Simulation summary

formula, system, method, remark, log10 of the gas pressure in bar at 25 °C, log10 of the gas pressure in bar at 100 °C, log10 of the gas pressure in bar at 400 °C
excess chlorine atom in a-Ti35Si22N43, "mean over cells, most stable site half filled in equilibrium with ideal Cl2 gas", RPBE on rescaled r²SCAN geometries, "not checked against measurements; a most stable site has a host atom moved to another place, and a lower one may have been missed; the glass itself settled at a site, which makes this unsure; a learned potential made the glass", -21.3, -15.2, -4.5
excess fluorine atom in a-Ti37Al27C36, "mean over cells, most stable site half filled in equilibrium with ideal F2 gas", RPBE on rescaled r²SCAN geometries, "not checked against measurements; a cell of the glass isn't fully settled; the glass itself settled at a site, which makes this unsure; a site's energy may be too low, if the glass itself settled; a most stable site has a host atom moved to another place, and a lower one may have been missed; a learned potential made the glass", -104.6, -81.8, -41.6
an extra O atom in amorphous Ti35Si22N43, "mean over cells, most stable site half filled in equilibrium with ideal triplet O2 gas", r2SCAN, "not checked against measurements; a site's energy may be too low, if the glass itself settled; a most stable site has a host atom moved to another place, and a lower one may have been missed; a learned potential made the glass", -133.9, -105.1, -54.0
excess fluorine atom in a-Ti42Si8N50, "mean over cells, most stable site half filled in equilibrium with ideal F2 gas", PBEsol on rescaled r²SCAN geometries, "not checked against measurements; a most stable site has a host atom moved to another place, and a lower one may have been missed; a learned potential made the glass", -138.9, -109.3, -57.0